Crystal; Symmetry; System; Functional; Remark; Result
ordered PtTe1.5S0.5; #164; -; r2SCAN+D3(BJ); -; maximum zone-centre phonon frequency ω_max of the modelled cell 288.5 cm⁻¹
Pd6In3HfGa2; #65; -; SevenNet-0 (machine-learned potential); -; "maximum zone-centre phonon frequency ω_max of the modelled cell 181.8 cm⁻¹; energy relative to the composition-weighted average of Pd2InHf and Pd2InGa in their P4/mmm forms -7.625 meV/atom"
KYIn2I2Cl4; #1; -; DFT-HSE06; -; maximum zone-centre phonon frequency ω_max of the modelled cell 249.2 cm⁻¹
RbMgH3; #166; -; DFT-PBEsol; -; maximum zone-centre phonon frequency ω_max of the modelled cell 1360 cm⁻¹
Y4As3N; Pm-3m; -; optB86b-vdW; -; maximum zone-centre phonon frequency ω_max of the modelled cell 243.3 cm⁻¹
Y3BiO; #221; -; MACE-MPA-0 (machine-learned potential); -; maximum zone-centre phonon frequency ω_max of the modelled cell 305.4 cm⁻¹
PbSnF4; #38; -; DFT-PBEsol; -; maximum zone-centre phonon frequency ω_max of the modelled cell 332.9 cm⁻¹
LaZrNO2; I212121; -; DFT-r2SCAN; -; maximum zone-centre phonon frequency ω_max of the modelled cell 814.8 cm⁻¹
BaAl2SnO6; #148; -; vdW-DF2; -; maximum zone-centre phonon frequency ω_max of the modelled cell 592.4 cm⁻¹
MnCr2Se4; P-1; -3% biaxial strain in the (001) plane; PET-OMat-S (machine-learned potential); doubtful; "maximum zone-centre phonon frequency ω_max of the modelled cell 270.0 cm⁻¹; strain energy 12.30 meV/atom; average in-plane normal stress (+ tensile, − compressive) -3.279 GPa"
spinel MgIn2O4; -; -; DFT-PBEsol; -; maximum zone-centre phonon frequency ω_max of the modelled cell 578.3 cm⁻¹
Zn2SiO4; #36; -; DFT-HSE06; -; maximum zone-centre phonon frequency ω_max of the modelled cell 840.7 cm⁻¹